Calculated properties

IrSc2Mg (110) (space group #225), film thickness 11.7 Å
functional: PBEsol
calculated band gap: 0.0 eV

VCs2Cl4Br2 (101) (space group #139), film thickness 11.9 Å
functional: PBEsol
calculated band gap: 0.0 eV

Ti2Pt2GaSb (space group I-42d)
functional: PBEsol
calculated band gap: 0.7 eV

Al2Fe3Ge (space group #194)
functional: PBEsol+DMFT
calculated band gap: 0.0 eV

CoRh4 (110) (space group #87), film thickness 8.3 Å
functional: HISS
calculated band gap: 0.0 eV

Cu2Y2O5 (space group #12)
functional: PBEsol
calculated band gap: 0.0 eV

Zn4Rh2Mg3 (100) (space group #12), film thickness 8.3 Å
functional: BLYP
calculated band gap: 0.0 eV

Al2In3N4As (11-20) (space group #160), film thickness 7.0 Å
functional: HSEsol
calculated band gap: 0.9 eV